DFT results

Formula	Symmetry	Functional	R2SCAN gap without the coupling [eV]
Li2O3Pb2	P21/c	r²SCAN	2.38
GeN2Sr	Pbca	r²SCAN	3.18